DFT results

Within LDA (VWN), AuZr2 (No. 139) is found to have a DOS near EF (about ±0.2 eV) of 0.536 states/eV per atom and a Fermi velocity averaged over the Fermi surface of 4.362 10⁵ m/s.
a (11-20)-oriented ThPb surface (No. 166) (film thickness 8.7 Å) was studied in r²SCAN+SOC, where its DOS near EF (about ±0.2 eV) equals 0.679 states/eV per atom.
a (100)-oriented HfTa2O6 surface (No. 139) (film thickness 3.5 Å) was studied in revPBE, where its DOS near EF (about ±0.2 eV) equals 0.188 states/eV per atom.
Within vdW-DF-cx, a (100)-oriented Li2Sn5 surface (No. 127) (film thickness 15.2 Å) is found to have a DOS near EF (about ±0.2 eV) of 0.355 states/eV per atom.
a (100)-oriented PdNiGe2 surface (No. 31) (film thickness 5.2 Å) was studied in PBE, where its DOS near EF (about ±0.2 eV) equals 0.429 states/eV per atom.
TiIn (No. 123) was studied in PBE, where its DOS near EF (about ±0.2 eV) equals 0.785 states/eV per atom and its Fermi velocity averaged over the Fermi surface equals 3.726 10⁵ m/s.
a (100)-oriented CuSe2 surface (No. 58) (film thickness 7.5 Å) was studied in LDA, where its DOS near EF (about ±0.2 eV) equals 0.580 states/eV per atom.
Within PBEsol, Au is found to have a DOS near EF (about ±0.2 eV) of 0.286 states/eV per atom and a Fermi velocity averaged over the Fermi surface of 13.36 10⁵ m/s.
PtNiGe2 (No. 26) was studied in PBEsol, where its DOS near EF (about ±0.2 eV) equals 0.267 states/eV per atom.
a (11-20)-oriented Ni4InSb surface (No. 187) (film thickness 6.3 Å) was studied in PBE, where its DOS near EF (about ±0.2 eV) equals 0.843 states/eV per atom.
Within LDA, TiNiAl4 (No. 38) is found to have a DOS near EF (about ±0.2 eV) of 0.543 states/eV per atom.
L12 TaCo3 (No. 221) was studied in PBEsol, where its DOS near EF (about ±0.2 eV) equals 0.980 states/eV per atom and its Fermi velocity averaged over the Fermi surface equals 2.584 10⁵ m/s.
Within PBEsol, a (101)-oriented Cu2GeSe4 surface (No. 121) (film thickness 14.3 Å) is found to have a DOS near EF (about ±0.2 eV) of 0.658 states/eV per atom.
a (110)-oriented ordered Nb0.5Ta0.5C surface (No. 123) (film thickness 11.1 Å) was studied in revPBE, where its DOS near EF (about ±0.2 eV) equals 0.349 states/eV per atom.
a (010)-oriented Cs4NF surface (No. 12) (film thickness 9.0 Å) was studied in WC (remark: doubtful), where its DOS near EF (about ±0.2 eV) equals 0.330 states/eV per atom.
a (10-10)-oriented hcp Cu surface (No. 194) (film thickness 13.1 Å) was studied in WC, where its DOS near EF (about ±0.2 eV) equals 0.358 states/eV per atom.
Within PBEsol, a (001)-oriented bcc Ta surface (film thickness 11.5 Å) is found to have a DOS near EF (about ±0.2 eV) of 1.048 states/eV per atom.
TiN was studied in PW91, where its DOS near EF (about ±0.2 eV) equals 0.429 states/eV per atom and its Fermi velocity averaged over the Fermi surface equals 6.958 10⁵ m/s.
The (110) surface of WMoGeSi3 (P4mm) (4.6 Å film) was studied in PBEsol, where its DOS near EF (about ±0.2 eV) equals 0.779 states/eV per atom.
Within PBEsol, a (001)-oriented ZrAs2 surface (No. 62) (film thickness 9.0 Å) (remark: doubtful) is found to have a DOS near EF (about ±0.2 eV) of 0.106 states/eV per atom.
a (100)-oriented Hf3Zr2TiN6 surface (No. 12) (film thickness 9.5 Å) was studied in r2SCAN, where its DOS near EF (about ±0.2 eV) equals 0.433 states/eV per atom.
HfNbC2 (P-6m2) was studied in r2SCAN, where its DOS near EF (about ±0.2 eV) equals 0.500 states/eV per atom and its Fermi velocity averaged over the Fermi surface equals 4.427 10⁵ m/s.
The (110) surface of VRuSi (F-43m) (8.0 Å film) was studied in PBEsol, where its DOS near EF (about ±0.2 eV) equals 1.240 states/eV per atom.
Within PBEsol, a (110)-oriented Li2GaPTe surface (No. 123) (film thickness 7.7 Å) is found to have a DOS near EF (about ±0.2 eV) of 0.365 states/eV per atom.
BaSi2 (P6/mmm) was studied in LDA, where its DOS near EF (about ±0.2 eV) equals 0.571 states/eV per atom and its Fermi velocity averaged over the Fermi surface equals 5.671 10⁵ m/s.
FeCoPd2 (No. 47) was studied in r2SCAN, where its DOS near EF (about ±0.2 eV) equals 0.691 states/eV per atom, its Fermi velocity averaged over the Fermi surface equals 4.016 10⁵ m/s, its spin polarization ratio near the Fermi energy equals -63.43 % and its maximum atom-resolved spin moment equals 3.336 μB.
a (101)-oriented CoNiSi4 surface (No. 123) (film thickness 12.3 Å) was studied in WC, where its DOS near EF (about ±0.2 eV) equals 0.258 states/eV per atom.
Within PBE, the (001) surface of Ta2TiGe2Si4 (C222) (20.1 Å film) is found to have a DOS near EF (about ±0.2 eV) of 0.485 states/eV per atom.
Within PBE+D3(BJ), a sheet of As (Cmce) (4 layers) is found to have a DOS near EF (about ±0.2 eV) of 0.077 states/eV per atom.
Within r²SCAN+rVV10, a (110)-oriented Pt surface (film thickness 15.2 Å) is found to have a DOS near EF (about ±0.2 eV) of 1.712 states/eV per atom.
Within RPBE, the (11-20) surface of MoP (P-6m2) (11.3 Å film) is found to have a DOS near EF (about ±0.2 eV) of 0.707 states/eV per atom.
a (001)-oriented MoAl12 surface (No. 204) (film thickness 11.3 Å) was studied in LDA, where its DOS near EF (about ±0.2 eV) equals 0.449 states/eV per atom.